rhombohedral Al2As2BaO7 (No. 155)
functional: AFQMC on cohesion (against r2SCAN)
change in cohesive energy on going from DFT to auxiliary-field QMC: -0.01 eV atom⁻¹

tetragonal GaLiSe4Sn (No. 82)
functional: AFQMC on cohesion (against r2SCAN+rVV10)
change in cohesive energy on going from DFT to auxiliary-field QMC: -0.05 eV atom⁻¹

tetragonal Br4K2Te (No. 139)
functional: AFQMC on cohesion (against r2SCAN+rVV10)
change in cohesive energy on going from DFT to auxiliary-field QMC: -0.04 eV atom⁻¹

BeGeN2 (Pna21)
functional: AFQMC on cohesion (against r2SCAN)
change in cohesive energy on going from DFT to auxiliary-field QMC: 0.03 eV atom⁻¹

CuGaSeS (I212121)
functional: AFQMC on cohesion (against r2SCAN+rVV10)
change in cohesive energy on going from DFT to auxiliary-field QMC: -0.13 eV atom⁻¹

Na2Sn(BO3)2 (R-3)
functional: AFQMC on cohesion (against r2SCAN)
change in cohesive energy on going from DFT to auxiliary-field QMC: -0.02 eV atom⁻¹

SrCuTeF (P4/nmm)
functional: AFQMC on cohesion (against r2SCAN)
change in cohesive energy on going from DFT to auxiliary-field QMC: -0.11 eV atom⁻¹

trigonal GaO3Si (No. 162)
functional: AFQMC on cohesion (against r2SCAN)
change in cohesive energy on going from DFT to auxiliary-field QMC: 0.03 eV atom⁻¹

matlockite-type barium fluorobromide
functional: AFQMC on cohesion (against r2SCAN+rVV10)
change in cohesive energy on going from DFT to auxiliary-field QMC: -0.16 eV atom⁻¹

monoclinic AlB2BiO6 (No. 5)
functional: AFQMC on cohesion (against r2SCAN)
change in cohesive energy on going from DFT to auxiliary-field QMC: -0.05 eV atom⁻¹

tetragonal BaCdFSb (No. 129)
functional: AFQMC on cohesion (against r2SCAN+rVV10)
change in cohesive energy on going from DFT to auxiliary-field QMC: -0.21 eV atom⁻¹

tetragonal As5BrCa8 (No. 82)
functional: AFQMC on cohesion (against r2SCAN)
change in cohesive energy on going from DFT to auxiliary-field QMC: -0.17 eV atom⁻¹

Mg2Ge2SbP3 (C2)
functional: AFQMC on cohesion (against r2SCAN)
change in cohesive energy on going from DFT to auxiliary-field QMC: 0.08 eV atom⁻¹

trigonal AlGeO3 (No. 162)
functional: AFQMC on cohesion (against r2SCAN)
change in cohesive energy on going from DFT to auxiliary-field QMC: 0.03 eV atom⁻¹

cubic CsN2V (No. 227)
functional: AFQMC on cohesion (against r2SCAN)
change in cohesive energy on going from DFT to auxiliary-field QMC: -0.04 eV atom⁻¹

NaLiCdO2 (P3m1)
functional: AFQMC on cohesion (against r2SCAN)
change in cohesive energy on going from DFT to auxiliary-field QMC: 0.02 eV atom⁻¹

LiZnBO3 (Cc)
functional: AFQMC on cohesion (against r2SCAN)
change in cohesive energy on going from DFT to auxiliary-field QMC: -0.02 eV atom⁻¹

chalcopyrite zinc silicon arsenide
functional: AFQMC on cohesion (against r2SCAN+rVV10)
change in cohesive energy on going from DFT to auxiliary-field QMC: -0.15 eV atom⁻¹

2H-silver aluminate
functional: AFQMC on cohesion (against r2SCAN)
change in cohesive energy on going from DFT to auxiliary-field QMC: -0.07 eV atom⁻¹

Be3N2 (P63/mmc)
functional: AFQMC on cohesion (against r2SCAN)
change in cohesive energy on going from DFT to auxiliary-field QMC: -0.13 eV atom⁻¹

palmierite-type Ba3Nb2O8 (R-3m)
functional: AFQMC on cohesion (against r2SCAN)
change in cohesive energy on going from DFT to auxiliary-field QMC: 0.00 eV atom⁻¹

MgSnN2 (Pna21)
functional: AFQMC on cohesion (against r2SCAN)
change in cohesive energy on going from DFT to auxiliary-field QMC: 0.06 eV atom⁻¹

wurtzite-derived Mg2N3P
functional: AFQMC on cohesion (against r2SCAN)
change in cohesive energy on going from DFT to auxiliary-field QMC: 0.00 eV atom⁻¹

cubic AsCa3Cl3 (No. 221)
functional: AFQMC on cohesion (against r2SCAN)
change in cohesive energy on going from DFT to auxiliary-field QMC: -0.10 eV atom⁻¹

CuPt-ordered Ga0.5Al0.5As (No. 160)
functional: AFQMC on cohesion (against r2SCAN)
change in cohesive energy on going from DFT to auxiliary-field QMC: 0.07 eV atom⁻¹

SrZn2N2 (P-3m1)
functional: AFQMC on cohesion (against r2SCAN)
change in cohesive energy on going from DFT to auxiliary-field QMC: -0.03 eV atom⁻¹

Li4ScF7 (F-43m)
functional: AFQMC on cohesion (against r2SCAN)
change in cohesive energy on going from DFT to auxiliary-field QMC: 0.05 eV atom⁻¹

tetragonal tin dioxide (SnO2) (No. 122)
functional: AFQMC on cohesion (against r2SCAN)
change in cohesive energy on going from DFT to auxiliary-field QMC: 0.09 eV atom⁻¹

tetragonal KMgP (No. 129)
functional: AFQMC on cohesion (against r2SCAN)
change in cohesive energy on going from DFT to auxiliary-field QMC: -0.03 eV atom⁻¹

In3AlN4 (Cm)
functional: AFQMC on cohesion (against r2SCAN)
change in cohesive energy on going from DFT to auxiliary-field QMC: 0.12 eV atom⁻¹

c-boron arsenide
functional: AFQMC on cohesion (against r2SCAN)
change in cohesive energy on going from DFT to auxiliary-field QMC: 0.00 eV atom⁻¹